Simulation summary

compound, space group, theory, density [g/cm³], energy above competing phases [meV/atom], cohesive energy [eV/atom]
LiMgAs, F-43m, r2SCAN meta-GGA, 3.01, -88, 2.95